HfO₈Ti₃ [Immm, orthorhombic]
functional: DFT-PBE
remark: doubtful: the cell and its end members may not have kept one structure
energy of mixing from TiO2 and HfO2 in the P42/mnm structure: 16.66 meV/atom